DFT results

| Compound | Symmetry | Method | Remark | Highest Γ-point phonon frequency [cm^-1] |
|---|---|---|---|---|
| CuPd$_{2}$Zr | I4/mmm, No. 139 | PET-MAD-S 1.6 (machine-learned potential) | without LO-TO splitting | 198 |
| Ni$_{2}$RuY$_{3}$ | P4/mmm, No. 123 | PBEsol | without LO-TO splitting | 208 |
| MoV | Pm-3m, No. 221 | vdW-DF3-opt2 | without LO-TO splitting | 295 |
| AlCr$_{5}$ | P4/mmm, No. 123 | MACE-MPA-0 (machine-learned potential) | without LO-TO splitting | 330 |
| Sn$_{3}$AlCa$_{4}$ | I4/mcm, No. 140 | PET-OMat-S (machine-learned potential) | without LO-TO splitting | 245 |
| TiBaS$_{4}$ | C2/c, No. 15 | PBEsol | without LO-TO splitting | 501 |
| InMo$_{3}$S$_{3}$ | P6$_{3}$/m, No. 176 | PBEsol | without LO-TO splitting | 363 |
| Ba2AuCu | R3m | PBEsol | without LO-TO splitting | 148 |
| CoFe$_{2}$Mn$_{2}$ | R-3m, No. 166 | MEAM (force field) | without LO-TO splitting | 286 |
| AuMoTi$_{2}$ | P4/mmm, No. 123 | PBEsol | without LO-TO splitting | 309 |
| TiNbGe | P-62m | PBEsol | without LO-TO splitting | 346 |
| Ti$_{2}$N$_{2}$O | Cmc2$_{1}$, No. 36 | LDA | without LO-TO splitting | 900 |
| CuPdHf$_{4}$ | P4/mmm, No. 123 | PET-MAD-S 1.6 (machine-learned potential) | without LO-TO splitting | 158 |
| VNb$_{2}$TaN$_{4}$ | P3m1, No. 156 | MACE-MPA-0 (machine-learned potential) | without LO-TO splitting | 561 |
| Al$_{2}$In$_{3}$AsSb$_{4}$ | I-4m2, No. 119 | PBEsol | without LO-TO splitting | 311 |
| CrTiN | P4/nmm, No. 129 | PBEsol | without LO-TO splitting | 643 |
| Bi$_{2}$Sc$_{2}$Sr$_{2}$S | I4/mmm, No. 139 | PET-MAD-S 1.6 (machine-learned potential) | without LO-TO splitting | 446 |
| SrZn2In | R3m | PET-OMat-S (machine-learned potential) | without LO-TO splitting | 180 |
| InAuSb | P3m1, No. 156 | PET-OMAD-S (machine-learned potential) | without LO-TO splitting | 125 |
| Ni$_{7}$Co$_{4}$Fe | P-1, No. 2 | SevenNet-0 (machine-learned potential) | without LO-TO splitting | 306 |
| Ni$_{3}$PtCo | I4mm, No. 107 | MACE-MPA-0 (machine-learned potential) | without LO-TO splitting | 246 |
| AlZnCa$_{6}$ | I4/mmm, No. 139 | PBEsol | without LO-TO splitting | 213 |
| Ir$_{2}$Mg$_{4}$GeSi | P-6m2, No. 187 | PET-OMat-S (machine-learned potential) | without LO-TO splitting | 331 |
| Ir5Rh4 | Immm | PBEsol | without LO-TO splitting | 230 |
| V$_{2}$Ti | I4/mmm, No. 139 | PET-MAD-S 1.6 (machine-learned potential) | without LO-TO splitting | 236 |
| NiScLaP$_{2}$ | P6$_{3}$mc, No. 186 | MACE-MPA-0 (machine-learned potential) | without LO-TO splitting | 293 |
| Al$_{2}$CuCo | Fm-3m, No. 225 | PBEsol | without LO-TO splitting | 331 |
| TaHf$_{3}$Se$_{8}$ | P2/m, No. 10 | rVV10 | without LO-TO splitting | 219 |
| HfTiN | C2/m | PBEsol | without LO-TO splitting | 595 |
| GaAu$_{2}$Te$_{3}$ | Cc, No. 9 | PET-OMAD-S (machine-learned potential) | without LO-TO splitting | 197 |
| Nb3Ru4Al | P4/mmm | PET-MAD-S 1.6 (machine-learned potential) | without LO-TO splitting | 348 |
| MnCu$_{4}$Se$_{4}$ | I-42m, No. 121 | PBEsol | without LO-TO splitting | 257 |